Computed values

rhombohedral ordered Mg0.8Zn0.2Te (space group No. 160) by PBEsol => Debye temperature from elastic constants 186.7 K
rhombohedral F6GaRh (space group No. 148) by HSE06 => Debye temperature from elastic constants 416.5 K
orthorhombic Ir3O8W (space group No. 71) by MACE-MPA-0 (machine-learned potential) => Debye temperature from elastic constants 406.5 K
orthorhombic AlMo3Ru4 (space group No. 65) by PBEsol => Debye temperature from elastic constants 485.8 K
Cs4AuHCl2 (space group P2/m) by PBEsol => Debye temperature from elastic constants 115.6 K
Rb3ZnF6 (space group P-1) by PBEsol => Debye temperature from elastic constants 154.2 K
monoclinic CaO6Ta2 (space group No. 12) by PET-MAD-S 1.6 (machine-learned potential) => Debye temperature from elastic constants 386.9 K
Ti3W3Ge2Si (space group P-62m) by HSE06 => Debye temperature from elastic constants 403.2 K